When LaCrTaO$_6$ (P$\bar{3}$1c) is calculated with r²SCAN+U, the electrons per atom (filled shells, La 5d) is 1.0, the band centre from the valence band top (filled shells, La 5d) is -3.44 eV, the electrons per atom (filled shells, La 4f) is 0.2, the band centre from the valence band top (filled shells, La 4f) is -2.32 eV, the electrons per atom (filled shells, Cr 3d) is 3.9 and the band centre from the valence band top (filled shells, Cr 3d) is -3.14 eV. When La2Pd4As3P (P-4m2) is calculated with r2SCAN (remark: metallic, and in good metals electrons carry most of the heat), the bulk over shear modulus is 2.88, the longitudinal sound speed is 4.61 km/s, the transverse sound speed is 2.25 km/s, the mean sound speed is 2.52 km/s, the Debye temperature is 280 K and the minimum lattice thermal conductivity is 0.70 W/(m K). When TiV$_4$Mn$_5$ (P4/mmm) is calculated with r2SCAN, the site moments (Ti) is -0.89 μB. We ran r2SCAN on Ag2S (Cmcm) and found that its hole mass (along b) is 0.29 m_e, its hole mass (along a) is 1.0 m_e and its hole mass (along c) is 2.8 m_e. Experiment gives Ag2S (α, monoclinic, P21/c) a hole mass of 7.8 m_e (density-of-states). We ran r2SCAN on ZrPt$_5$P (P4/mmm) and found that its resistivity times mean free path along worst axis is 34.3 ×10⁻¹⁶ Ω m². We ran r2SCAN on Ba$_2$UO$_2$(PO$_4$)$_2$ (C2/m) and found that its field gradient Vzz (Ba) is 7.71 ×10²¹ V/m², its field gradient's asymmetry (Ba) is 0.13, its quadrupole coupling size (Ba) is 44.0 MHz, its highest NQR line (Ba) is 22.1 MHz, its field gradient Vzz (U) is 92.8 ×10²¹ V/m² and its field gradient's asymmetry (U) is 0.65. When Ba$_2$In$_2$Sn (C2/m) is calculated with r2SCAN, the permittivity at 633 nm (ε1) is 2.6 and the permittivity at 633 nm (ε2) is 15. When La$_3$PdZn$_2$ (P4/mmm) is calculated with r2SCAN, the colour CIELAB (L*) is 80, the colour CIELAB (a*) is -3, the colour CIELAB (b*) is 1 and the colour CIELAB (C*) is 3.